Computed values

Within DFT (PBEsol), the (100) surface plane of CaGe$_2$NiRu (I$\bar{4}$m2, #119) (film thickness 8.0 Å) is found to have a D(E) averaged from about 0.2 eV below to about 0.2 eV above E$_F$ of 0.504 states/eV per atom.

Within MACE-MPA-0 (machine-learned potential), Co$_3$FeGe$_6$Mn$_6$ (P312, #149) is found to have an arithmetic mean of the Voigt and Reuss shear moduli of 66.18 GPa, a Hill Young's modulus E$_H$ of 165.5 GPa, a highest zone-center phonon frequency of the computed cell of 319.3 cm^-1, an alloy formation enthalpy from the P63/mcm parent compounds Mn$_3$Fe$_2$Ge$_3$ and Mn$_3$Co$_2$Ge$_3$ of 1.405 meV/atom, an isotropic Poisson ratio (VRH) of 0.251 and a speed of sound (longitudinal, polycrystalline) of 4.984 km s⁻¹.